According to r2SCAN, an O atom (bonded to 2 Ga and 1 Zn; 3.74 Å from the defect) at interstitial H (charge +1; as a hydroxyl; nearest metals Zn at 2.3 Å, Ga at 2.4 Å, Zn at 2.8 Å, In at 3.0 Å and Ga at 3.1 Å) in InGaZnO4 in the amorphous phase (remark: not checked against measurements; a learned potential made the glass; the structure isn't a minimum in HSE06; includes a lasting rearrangement of the glass; without the cell's charged background, about 0.2 eV higher per unit of positive charge; with the core hole its sign may differ) has an O 1s XPS binding energy shift (initial-state approximation) referenced to the mean of all O sites in the defect-free film of 0.50 eV and an initial-state O 1s core-level binding energy shift relative to the same atom in the defect-free structure of 0.04 eV.

At the PBEsol + Boltzmann transport with electron-phonon scattering level, Pb1 Pd3 in Pm-3m, #221 (remark: the same calculation in r2SCAN missed its lab check on Hall coefficients for a constant mean free path) shows a 295 K ordinary Hall coeff. (low field, − for electrons, + for holes) of 21.0 ×10⁻¹⁰ m³/C and a 295 K carrier Hall mobility (phonon scattering only) of 64 cm²/(V s).